Task: estimate the r2SCAN on HSE06 geometries result for the vacancy–H complex (V(N)–H(i)) in hexagonal BN (at the measured lattice, charge +1, spin 1/2, about Cs symmetry, nucleus: B with 3 N at 1.44 to 1.49 Å, 2.43 Å from the atom with the most spin, mean of 2 alike) (remark: this charge is never the stable one; in a test radical the isotropic part was over 25% off the all-electron value).
Answer: a_iso(¹¹B) 7.10 MHz and dipolar hyperfine coupling T of ¹¹B (A∥ = a_iso + 2T) 0.88 MHz